We ran PBEsol ΔSCF on r2SCAN+rVV10 geometries on a surface Si atom (bonded to 3 O, and to N of the adsorbate; 1.4 Å below the adsorbate-free surface's top heavy atom) beside reacted Ta(NMe2)5 (split into C8H24N4Ta (on O) and C2H6N (on Si)) on dried a-SiO2 slab with a free OH coverage of 1.4 nm⁻² and strained Si exposed at the surface (adsorbed at a surface density of 0.69 × 10¹⁴ per cm²) (remark: its lab check passed, but had no case like this; one small patch, and a learned potential made the glass; the surface is metastable, as it has a lower form; other products may be lower) and found that its binding energy Eb of the silicon 2p3/2 level with respect to the vacuum level of the surface without adsorbates (calibrated to one measured line) is 108.07 eV and its silicon 2p3/2 core-electron binding energy shift (ΔCEBE) from the same level in the substrate is -0.50 eV.
We ran r2SCAN ΔSCF on r2SCAN+rVV10 geometries on a surface Si atom (bonded to 3 N, and to F of the adsorbate; 0.4 Å above the adsorbate-free surface's top heavy atom) beside reacted HF (split into F (on Si) and H (on N)) on pristine (10-10) facet of β-phase Si3N4 (adsorbed at a surface density of 0.76 × 10¹⁴ per cm²) (remark: its lab check passed, but had no case like this; other products may be lower) and found that its binding energy Eb of the silicon 2p3/2 level with respect to the vacuum level of the surface without adsorbates (calibrated to one measured line) is 108.24 eV, its silicon 2p3/2 core-electron binding energy shift (ΔCEBE) from the same level in the substrate is 0.85 eV, its ΔBE_initial(Si 2p3/2) vs. substrate peak is 0.40 eV and its core-hole screening contribution to the Si 2p3/2 BE shift relative to the substrate signal is 0.45 eV.
We ran HSE06 ΔSCF on r2SCAN+rVV10 geometries on a Si atom (bonded to 2 Cl, and to 2 Si of the surface) of intact adsorbed SiCl2 on clean Si(100)-p(2×2) surface with asymmetric dimers (adsorbed at a surface density of 0.85 × 10¹⁴ per cm²) (remark: its lab check passed, but had no case like this; at best metastable, as a reacted form is lower) and found that its binding energy Eb of the silicon 2p3/2 level with respect to the vacuum level of the surface without adsorbates (calibrated to one measured line) is 106.17 eV and its silicon 2p3/2 core-electron binding energy shift (ΔCEBE) from the same level in the substrate is 1.87 eV.
When a surface Si atom (bonded to 3 Co and 3 Si, and to C of the adsorbate; level with the adsorbate-free surface's top heavy atom) beside reacted CF3 (split into CF2 (on Co and Si) and F (on Si)) on bare CoSi2(111) slab whose topmost trilayer is Si–Co–Si (adsorbed at a surface density of 0.91 × 10¹⁴ per cm²) is calculated with r2SCAN ΔSCF on r2SCAN+rVV10 geometries (remark: its lab check passed, but had no case like this; other products may be lower), the binding energy of the Si 2p3/2 photoemission line (zero at the Fermi level, calibrated using one measured line) is 98.94 eV, the silicon 2p3/2 core-electron binding energy shift (ΔCEBE) from the same level in the substrate is -0.45 eV, the ΔBE_initial(Si 2p3/2) vs. substrate peak is -0.43 eV and the core-hole screening contribution to the Si 2p3/2 BE shift relative to the substrate signal is -0.02 eV.